First-principles data

We ran DFT-PBEsol on the Sc5SiTe4 (100) surface (space group I4/m) (18.2 Å film) and found that its N(E) within ~0.2 eV of EF is 0.535 states/eV per atom.
When a thin film exposing the (10-10) face of Sc3Pt2 (about 12 Å thick, with Ag for the outermost Pt) is calculated with HSE12s, the N(E) within ~0.2 eV of EF is 0.490 states/eV per atom.
We ran rVV10 on RuCo4Ni2 (space group I4mm) and found that its N(E) within ~0.2 eV of EF is 1.316 states/eV per atom, its spin polarization P close to the Fermi level is -43.03 % and its highest spin magnetic moment among all atomic sites is 1.655 μ_B.
We ran vdW-DF2 on Mg4Cu5Zn (space group P4/mmm) and found that its N(E) within ~0.2 eV of EF is 0.268 states/eV per atom.
When a (100) film of LuZnSn2 (about 8 Å thick) is calculated with DFT (LDA) (remark: doubtful), the N(E) within ~0.2 eV of EF is 0.635 states/eV per atom.
We ran HSE12s on the (11-20) surface of Nb3WCN3 (space group P3m1) (5.9 Å film) and found that its N(E) within ~0.2 eV of EF is 0.498 states/eV per atom.
When the MnCo3 (0001) surface (space group R-3m) (3.9 Å film) is calculated with DFT-HSE06, the N(E) within ~0.2 eV of EF is 0.197 states/eV per atom, the spin polarization P close to the Fermi level is -0.38 % and the highest spin magnetic moment among all atomic sites is 4.035 μ_B.
We ran r²SCAN+SOC on the Y2Rh2Zn (010) surface (space group C2/c) (10.6 Å film) and found that its N(E) within ~0.2 eV of EF is 0.564 states/eV per atom.
We ran DFT-r2SCAN on a thin film exposing the (110) face of CoPt5 (about 8 Å thick ({100} on the underlying cubic axes), with Fe for the outermost Co) and found that its N(E) within ~0.2 eV of EF is 1.001 states/eV per atom, its spin polarization P close to the Fermi level is -9.69 % and its highest spin magnetic moment among all atomic sites is 3.447 μ_B.
When Fe2IrRh6 (space group C2/m) is calculated with EV93, the N(E) within ~0.2 eV of EF is 1.259 states/eV per atom, the spin polarization P close to the Fermi level is 21.51 % and the highest spin magnetic moment among all atomic sites is 2.943 μ_B.
We ran DFT (LDA) on the (10-11) surface of ZrCr6Ge6 (space group P6/mmm) (3.8 Å film) and found that its N(E) within ~0.2 eV of EF is 0.526 states/eV per atom.
We ran DFT-PBEsol on WIr8 (space group I4/mmm) and found that its N(E) within ~0.2 eV of EF is 0.744 states/eV per atom, its Voigt–Reuss–Hill shear modulus is 236.7 GPa, its E_VRH is 588.1 GPa, its C11 is 718.0 GPa, its C12 is 155.1 GPa and its C13 is 263.4 GPa.
When the (010) surface of La2PtSi2 (space group C2/m) (6.4 Å film) is calculated with DFT-HSE06, the N(E) within ~0.2 eV of EF is 0.580 states/eV per atom.
We ran MVS on Zr2AuB2 (space group Cmmm) and found that its N(E) within ~0.2 eV of EF is 0.485 states/eV per atom.
When the (010) surface of Mg3Au2Zn4 (space group C2/m) (6.4 Å film) is calculated with DFT-PBEsol, the N(E) within ~0.2 eV of EF is 0.392 states/eV per atom.
When the (010) surface of WInO4 (space group Cmmm) (10.5 Å film) is calculated with DFT-PBEsol, the N(E) within ~0.2 eV of EF is 0.567 states/eV per atom.
We ran DFT-PBEsol on the V2Rh3 (010) surface (space group Immm) (5.4 Å film) and found that its N(E) within ~0.2 eV of EF is 1.476 states/eV per atom and its spin polarization P close to the Fermi level is 9.00 %.
When SrAu2AgAl2 (space group P-3m1) is calculated with DFT-r2SCAN, the N(E) within ~0.2 eV of EF is 0.323 states/eV per atom.
We ran DFT-r2SCAN on the FePt2Ni (100) surface (space group I-4m2) (3.7 Å film) and found that its N(E) within ~0.2 eV of EF is 0.872 states/eV per atom and its highest spin magnetic moment among all atomic sites is 3.452 μ_B.
When the NbPtCu (11-20) surface (space group P-6m2) (10.8 Å film) is calculated with DFT-HSE06, the N(E) within ~0.2 eV of EF is 0.646 states/eV per atom.
When the Sr3InO (10-10) surface (space group P6_3/mmc) (12.6 Å film) is calculated with DFT-r2SCAN, the N(E) within ~0.2 eV of EF is 0.739 states/eV per atom.
We ran HISS on the (001) surface of SrPtIn (space group P213) (14.0 Å film) and found that its N(E) within ~0.2 eV of EF is 0.406 states/eV per atom.
We ran DFT-r2SCAN on NbRhNi2 (space group Pmmn) and found that its N(E) within ~0.2 eV of EF is 0.449 states/eV per atom.
We ran DFT-HSE06 on PtCuGa4 (space group P4/mmm) and found that its N(E) within ~0.2 eV of EF is 0.276 states/eV per atom.
When the stannite Cu2FeSnS4 (100) surface (5.4 Å film) is calculated with DFT-HSE06 (remark: not the ground state), the N(E) within ~0.2 eV of EF is 0.085 states/eV per atom, the spin polarization P close to the Fermi level is 99.64 % and the highest spin magnetic moment among all atomic sites is 3.418 μ_B.
We ran DFT-HSE06 on Hf2Ni2Au (space group P4/mbm) and found that its N(E) within ~0.2 eV of EF is 0.293 states/eV per atom.
We ran DFT-r2SCAN on the Ba5AuAg4 (110) surface (space group P4/mmm) (11.3 Å film) and found that its N(E) within ~0.2 eV of EF is 0.998 states/eV per atom.
We ran DFT-PBEsol on a thin film exposing the (11-20) face of Sc2SnN (about 10 Å thick (on the ordered crystal's own axes), with Al for the outermost Sc) and found that its N(E) within ~0.2 eV of EF is 0.373 states/eV per atom.
We ran DFT-PBEsol on the CuIn4 (001) surface (space group P4/nbm) (11.5 Å film) and found that its N(E) within ~0.2 eV of EF is 0.489 states/eV per atom.
When the Hf4MnRh3 (110) surface (space group P4/mmm) (6.8 Å film) is calculated with DFT-PBEsol, the N(E) within ~0.2 eV of EF is 0.899 states/eV per atom, the spin polarization P close to the Fermi level is -19.21 % and the highest spin magnetic moment among all atomic sites is 2.254 μ_B.
We ran HSE03 on Rh2Pd3 (space group R-3m) and found that its N(E) within ~0.2 eV of EF is 1.232 states/eV per atom.
We ran r²SCAN+D3(BJ) on a sheet of ZrCl (space group P-3m1) (2 layers) and found that its N(E) within ~0.2 eV of EF is 0.541 states/eV per atom.